| compound | space group | system | functional | remark | harmonic mean of the directional hole effective masses [mₑ] |
|---|---|---|---|---|---|
| Ge₅SnN₈ | Pm, monoclinic | +1% biaxial strain in the (100) plane, other dimensions held | DFT-PBEsol | doubtful | 1.612 |